Computed values

ordered Mg0.25Hg0.25Zn0.5S in I-42m by WC (remark: doubtful: it includes the strain energy of another functional's geometry) -> E_f -0.8 eV/atom
CoCu5Pt in Cm, biaxial ε∥ = +1%, (001) plane by DFT-PBEsol -> magnetic moment 0.2 μB/atom
ordered Cd0.25Hg0.5Zn0.25Te in I-4, biaxial ε∥ = -0.8%, (001) plane by DFT-r2SCAN -> cell volume per atom 33 A^3/atom
Hf4CrN4 in I4/m, on the lattice of Hf4TiN4 by BLYP -> electronic density of states near the Fermi level (within about 0.2 eV) 0.375 states/eV per atom, spin polarization ratio near the Fermi energy -16.73 %, maximum local spin moment 1.219 Bohr magnetons
AlCo2Pb2 in P-3m1 by MACE-MPA-0 (machine-learned potential) -> elastic stiffness constant C44 4.01 GPa, Voigt-Reuss-Hill Poisson ratio ν_VRH 0.334
antiperovskite InNSc3 by DFT (LDA) (remark: doubtful: it includes the strain energy of another functional's geometry) -> E_f -1.4 eV/atom
CLu4SSe in Imma by DFT-PBEsol -> cell volume per atom 21 A^3/atom
CMgSc2Sn in P4/mmm by DFT-PBEsol -> E_f -0.6 eV/atom
GaAlB2As4 in P1 by PET-OMat-S (machine-learned potential) -> cell volume per atom 19 A^3/atom
CsPtF6 in R-3m, -1% uniaxial strain along [1-100] by DFT-r2SCAN -> a-axis length 7.914 angstrom, unit-cell parameter c 7.908 angstrom, calculated density 5.097 g/cc, average nearest-neighbor distance ⟨dNN⟩ 2.048 angstrom, minimum distance from Cs to its nearest neighbors 3.024 angstrom, distance from Cs to its farthest first-shell neighbor 3.229 angstrom
IrPd2 in I4/mmm, at 12 GPa by WC -> electronic density of states near the Fermi level (within about 0.2 eV) 1.686 states/eV per atom, mean magnitude of the group velocity on the Fermi surface 3.373 10⁵ m/s
SSb2Te2 in P2/m, +1% [010] uniaxial strain by HSE06+D3 -> cell volume per atom 30 A^3/atom